Task: estimate the CCSD(T)//ωB97X-D3(BJ) result for gaseous SrI2 (name: strontium diiodide) (remark: not checked against measurements).
Answer: vertical ionization energy 9.08 eV, adiabatic ionization energy (the cation is rearranged) 8.27 eV and adiabatic electron affinity 1.32 eV

Q: What does rev-vdW-DF2//r2SCAN+rVV10 give for the etch step (*Si)SiH2F + HF(g) → *SiH + SiH2F2(g) (HF breaking the last Si-Si back bond) on Si(111) with one H on each top Si atom (simulation cell with a 1.15 nm² cross-section parallel to the surface) (remark: not checked against measurements)?
A: The adsorption energy before reaction (negative if bound) is -0.27 eV, the reaction energy (from the separated reactants to the separated products) is -1.20 eV, the reaction energy (from the separated reactants to the adsorbed products, before desorption) is -1.30 eV and the desorption energy of the gaseous product is 0.10 eV.

Task: estimate the HSE06 result for polar orthorhombic (Pca21) ZrO2 with Sc on 12.5% of the cation sites and compensating vacancies on 3.12% of the O sites (stress-free, one quasi-random Zr28Sc4O62 cell, single domain, axis 1 the long one and 3 along the polarization as counted from fluorite) (remark: not checked against measurements; the polar phase is strongly distorted; functionals disagree widely).
Answer: piezoelectric constant e33 -0.30 C/m²

Task: estimate the r2SCAN+rVV10//rev-vdW-DF2 result for RuO adsorbed on the Ru(0001) surface (remark: the same calculation in rev-vdW-DF2 missed its lab check).
Answer: formation energy (against Ru(s), H2O(g) and H2(g)) 1.30 eV